r2SCAN-L run on AgAu (P4/nmm) finished: DOS within ~0.2 eV of EF = 0.289 states/eV per atom
optB88-vdW run on TiPt2S2Se4 (P3m1), -1.5% biaxial strain in the (0001) plane, other dimensions held finished: DOS within ~0.2 eV of EF = 0.237 states/eV per atom
HSE12s run on ZrAgInAl (Pmmm) finished: DOS within ~0.2 eV of EF = 0.289 states/eV per atom, mean Fermi velocity ⟨vF⟩ = 7.076 10⁵ m/s
rev-vdW-DF2 run on Ge5C3 (R3m), on the lattice of Si5C3 finished: DOS within ~0.2 eV of EF = 0.171 states/eV per atom
r2SCAN+rVV10 run on Zr2TiCu (P4/mmm) finished: DOS within ~0.2 eV of EF = 0.757 states/eV per atom, mean Fermi velocity ⟨vF⟩ = 2.954 10⁵ m/s
r2SCAN+SOC run on CaRh2GaSi (I4mm), at 5 GPa finished: DOS within ~0.2 eV of EF = 0.389 states/eV per atom
rSCAN run on TiCuAl6 (P4/mmm) finished: DOS within ~0.2 eV of EF = 0.512 states/eV per atom
HSE06 run on Pd3WSe5 (R3) finished: DOS within ~0.2 eV of EF = 0.292 states/eV per atom
HSE06 run on InAl3N2As2 (P3m1), at 5 GPa finished: DOS within ~0.2 eV of EF = 0.038 states/eV per atom
r²SCAN run on LaYC4 (Cmmm) finished: DOS within ~0.2 eV of EF = 0.289 states/eV per atom
TM run on MgZr2Al (I4/mmm) finished: DOS within ~0.2 eV of EF = 0.947 states/eV per atom, mean Fermi velocity ⟨vF⟩ = 3.451 10⁵ m/s
BLYP run on CoB (Pnma) finished: DOS within ~0.2 eV of EF = 0.330 states/eV per atom